[rev-vdW-DF2//r2SCAN+rVV10] α-cristobalite SiO₂(101), θ(F) = 4.9 nm⁻², ligand transfer F* + NbCl5 → Cl* + NbFCl4, which hands Cl to a top Si atom (originally bonded to 3 O and 1 F), 1.63 nm² cell (remark: not checked against measurements): reactant adsorption energy before reaction (negative means binding) = -0.34 eV, overall reaction energy, separated reactants to separated products = 0.26 eV, reaction energy with products still adsorbed, relative to the separated reactants = -0.06 eV, desorption energy of the product molecule = 0.33 eV
[HSE06-D3(BJ)//r2SCAN+rVV10] clean Si(111)-2×2 with adatoms, reaction SiHCl3(g) → SiCl3* + H* (dissociative adsorption; SiCl3 goes to the Si rest atom and H to the Si adatom) at an adatom and the nearest rest atom (bare Si and bare Si), 1.54 nm² cell (remark: not checked against measurements): E_ads before reaction (negative = bound) = -0.60 eV, reaction energy ΔE_r with respect to the isolated reactants = -2.50 eV